HSE06 ΔSCF on r2SCAN+rVV10 geometries predicts that a surface Hf atom (bonded to 2 O and 5 F; 1.9 Å below the adsorbate-free surface's top heavy atom) beside intact adsorbed HfCl4 on amorphous HfO2 with 6.7 F per nm² (coverage 0.84 per nm²) (remark: its lab check passed, but had no case like this; one small patch, and a learned potential made the glass; the surface is metastable, as it has a lower form; a bond of the surface opens; less sure for a transition metal in a compound) has a core-level Hf 4f7/2 binding-energy shift (relative to the substrate's own line) of 1.70 eV.